## ordered Rb0.5Na0.5ScO2(0001) (P63/mmc)
HSE06, as a correction to r2SCAN results
ionization energy of the lowest-energy surface (HSE06): 1.71 eV
electron affinity χ calculated with HSE06: -3.60 eV

## ZnRbSb(0001) (P63/mmc)
HSE06, as a correction to r2SCAN+rVV10 results
remark: about 2.4 eV more on a face of like energy
ionization energy of the lowest-energy surface (HSE06): 1.33 eV
electron affinity χ calculated with HSE06: 0.07 eV

## Sr2CaONH (Pnma), (001) surface
HSE06, as a correction to r2SCAN results
ionization energy of the lowest-energy surface (HSE06): 3.06 eV
electron affinity χ calculated with HSE06: -0.07 eV

## FeZr4Ru3Te4 (I-42m), (102) surface
HSE06, as a correction to r2SCAN+rVV10 results
ionization energy of the lowest-energy surface (HSE06): 3.86 eV
electron affinity χ calculated with HSE06: 2.06 eV